- Li3YIn4 in Im-3m, (321) surface: r2SCAN+rVV10 surface energy γ 0.90 J/m2